First-principles data

r²SCAN on r²SCAN+rVV10 geometries run on bare Ir(111), Co atom (bonded to 6 C, and to 3 Ir of the surface) of intact adsorbed CoCp2, coverage 0.98 per nm² (remark: partly dissociated, with a bond stretched by over 18%; may be in another magnetic state) finished: Bader atomic charge q(Co) in the electronic ground state = 0.58 e, Bader charge of Co with the core hole (hole charge included) = 0.42 e, number of electrons gained by the adsorbate on core-hole formation from Bader analysis, which overestimates the charge transfer = 1.08
rev-vdW-DF2//r²SCAN+rVV10 run on a-Si₃N₄ (NH₂ areal density = 4.3 nm⁻², NH areal density = 4.3 nm⁻²), etch step (*N)3Si(OH) + H2O(g) + H2O(g) → (*N)2Si(OH)2 + *NH + H2O(g) (H2O breaking the Si-N back bond, with a second H2O as the proton's relay), 1.16 nm² slab cell, reaction at the Si with starting bonds of 1.65 Å to O and 1.74, 1.75 and 1.77 Å to N, of which the 1.75 Å one is cleaved (remark: not checked against measurements; its edge-sharing tetrahedra may be unusually reactive; one patch of a glass that a learned potential made; one site of one small amorphous model; the surface is metastable, as it has a lower form) finished: reaction energy ΔE_r (free reactants → free products) = -0.56 eV, ΔE_rxn from isolated reactants to adsorbed products (before desorption) = -1.01 eV, desorption energy of the gas-phase product = 0.45 eV